Calculated properties

An iodine substitutional on selenium ($\mathrm{I_{Se}}$) in Sc$_{4}$As$_{3}$Se (space group Cmmm) (1 in 4) was studied in HSE06, where its density of states N(E) averaged over approximately E$_{F}$ ± 0.4 eV equals 0.251 states/eV per atom. Within r2SCANh, Hg$_{3}$Zn$_{3}$Se$_{2}$S$_{2}$Te$_{2}$ (space group Cm) is found to have a computed E$_{g}$ of 0.87 eV. Rb$_{2}$NiS$_{2}$(010) (space group Immm) (10.7 Å film) was studied in HSE06, where its computed minimum direct band gap equals 1.540 eV. The (010) surface of ZrCoSi (space group P21/m) (7.5 Å film) was studied in HSE06, where its density of states N(E) averaged over approximately E$_{F}$ ± 0.2 eV equals 0.413 states/eV per atom. Within HSE06, a neutral tellurium antisite on the tungsten site ($\mathrm{Te_{W}}$) (next to 6 Se) in TaWSe$_{3}$Te (space group P3m1) (36-atom cell, from the pure elements) (remark: doubtful: it includes the strain energy of another functional's geometry) is found to have a formation energy E$_{f}$ of 4.00 eV. Mn6Sn2CN (space group C2/m) was studied in PBEsol, where its enthalpy of formation equals -0.08 eV per atom. Within HSE06, a neutral bismuth antisite on the strontium site ($\mathrm{Bi_{Sr}}$) in Sr$_{4}$Au$_{3}$Bi (space group I4/mmm) (32-atom cell) is found to have a density of states N(E) averaged over approximately E$_{F}$ ± 0.4 eV of 0.355 states/eV per atom. ordered W$_{0.5}$Mo$_{0.5}$O$_{2}$ (space group P-6m2) (under +2% of biaxial strain in the (0001) plane) was studied in r²SCAN, where its computed gap between the highest occupied and lowest unoccupied levels equals 0.146 eV. The (010) surface of Cu2HgSiS3Se (space group Cm) (15.5 Å film) was studied in r²SCAN, where its ionization potential equals 5.63 eV. Within optB88-vdW, LaHS$_{2}$(100) (space group P2$_{1}$/m) (15.6 Å film) is found to have a surface energy per unit area of 0.72 J/m^2. Within HSE06, MnAuAg(110) (space group I4mm) (9.4 Å film) (remark: doubtful: it includes the strain energy of another functional's geometry) is found to have a surface energy per unit area of 0.93 J/m^2. Within HSE06, a copper substitutional on cobalt ($\mathrm{Cu_{Co}}$) in CoPt$_{4}$ (space group I4/mmm) (1 in 5) is found to have a density of states N(E) averaged over approximately E$_{F}$ ± 0.4 eV of 0.615 states/eV per atom, a spin polarisation near the Fermi level of -22.24 %, a cell spin magnetic moment of 14.48 μB and a highest spin moment of any atom of 2.401 μB. ordered TaPtSi$_{0.25}$Ge$_{0.75}$ (space group Cm) was studied in SOGGA, where its cell volume per atom equals 15.6 Å³/atom. YPd$_{2}$Sn$_{2}$ (space group P4/nmm) was studied in HSE06, where its computed E$_{g}$ equals 0.00 eV. A neutral beryllium monovacancy ($\mathrm{V_{Be}}$) in ordered BeCl$_{1.5}$I$_{0.5}$ (space group Cm) (36-atom cell) was studied in HSE06+D3, where its computed widest DOS gap near the Fermi level E$_{F}$ equals 3.549 eV and its computed gap between the highest occupied and lowest unoccupied levels equals 2.763 eV. Within PBEsol, the neutral lithium interstitial ($\mathrm{Li_{i}}$) in FrKCl$_{2}$ (space group R-3m) (28-atom cell) (remark: doubtful: the moment doesn't fit the electron count, so bands are partly filled on this k-mesh) is found to have a cell spin magnetic moment of 0.750 μB and a highest spin moment of any atom of 0.056 μB.